DFT results

Within r²SCAN, an O atom (bonded to 2 In and 2 Zn; 2.80 Å from the defect) at an O vacancy holding one H (charge +1; as H on metal; the missing O was bonded to 2 In and 1 Zn; nearest metals Zn at 2.1 Å, In at 2.1 Å, In at 2.1 Å, Ga at 3.0 Å and Zn at 3.5 Å) in a-InGaZnO₄ (cooling rate 3 K/ps) (remark: such values missed their lab check; a learned potential made the glass) is found to have a quadrupole coupling C_Q of ¹⁷O of -2.49 MHz and a field-gradient asymmetry η of 0.83.